Calculated properties

Formula & System & Functional & Remark & Barrier to migrate 10 Å from its lowest site [eV] \\
\hline
Co atom inserted into amorphous ZrSiO4 & charge state +2, averaged over cells & r2SCAN & not checked against measurements; a learned potential made the glass & 1.79 \\
Rh atom inserted into amorphous GeO2 & charge state +1, averaged over cells & r2SCAN & not checked against measurements; a learned potential made the glass & 1.40 \\
Au atom inserted into amorphous La2O3 & charge state +1, averaged over cells & HSE06 on r2SCAN geometries & not checked against measurements; a learned potential made the glass & 2.85 \\
Ni atom inserted into amorphous Al2SiO5 & charge state +1, averaged over cells & DD-PBE0 on r2SCAN geometries & not checked against measurements; a learned potential made the glass & 1.49 \\
an extra W atom in amorphous HfAl2O5 & charge +4, mean over cells & PBEsol on r2SCAN geometries & not checked against measurements; a learned potential made the glass; a saddle is unconfirmed; a lower path may be missing & 6.17 \\
an extra Mo atom in amorphous SiO2 of low density & charge +1, mean over cells & PBEsol on r2SCAN geometries & not checked against measurements; the glass is a bond-switching model & 0.83 \\
Ru interstitial in amorphous SiOCN with an H content of 11% & charge state 0, averaged over cells & DD-PBE0 on r2SCAN geometries & not checked against measurements; the glass is a bond-switching model; a saddle is unconfirmed; an electronic state is unsure; a lower path may be missing & 2.39 \\
isolated W atom dissolved in a-SiOₓ of composition x = 1.5 & charge state +1, averaged over cells & r2SCAN+rVV10 on r2SCAN geometries & not checked against measurements; the glass is a bond-switching model; an electronic state is unsure & 2.74 \\
Ir dissolved interstitially in a-SiCN:H with 39% H & charge state +1, averaged over cells & HSE06 on r2SCAN geometries & not checked against measurements; the glass is a bond-switching model; a lower path may be missing; an electronic state is unsure & 3.70 \\
Na atom inserted into amorphous Ga2O3 & charge state +1, averaged over cells & HSE06 on r2SCAN geometries & not checked against measurements; a learned potential made the glass & 2.42 \\
Rh atom inserted into amorphous GeSe & charge state +1, averaged over cells & HSE06 on r2SCAN geometries & not checked against measurements; a learned potential made the glass; a saddle is unconfirmed & 2.32 \\
an extra W atom in porous organosilicate glass (SiCOH) with two methyl groups to three Si & charge 0, mean over cells & r2SCAN & not checked against measurements; the glass is a bond-switching model; a saddle is unconfirmed; a lower path may be missing; charge or spin leaves the guest in some cells; an electronic state is unsure & 4.89 \\